DFT results

At the r²SCAN level, NiPt<sub>2</sub>PdSi<sub>4</sub> in Pm, No. 6 shows an average DOS within approximately ±0.2 eV of the Fermi level of 0.276 states/eV per atom.